{"compound": "ordered InAl₀.₅Ga₀.₅S₃", "space_group": "R3, No. 146", "system": "Cd-on-In substitution (site 1 of 2), 1 in 6", "method": "SCAN", "largest local spin magnetic moment μ_spin [Bohr magnetons]": 0.093}
{"compound": "Pt₂Sn₃", "space_group": "P6₃/mmc, No. 194", "system": "(0001)-oriented surface, 19.5 Å film", "method": "PBEsol", "surface energy [J m⁻²]": 0.9}
{"compound": "Nb₂WCN₂", "space_group": "Amm2, No. 38", "system": "neutral N vacancy defect (next to 2 Nb and 4 W), 30-atom cell, from the pure elements", "method": "MACE-MPA-0 (machine-learned potential)", "energy of formation [eV]": 2.1}
{"compound": "Hf₂ZrCN₂", "space_group": "P3m1, No. 156", "system": "neutral native N interstitial, 24-atom cell", "method": "PBEsol", "max. displacement of host atoms [Å]": 0.181}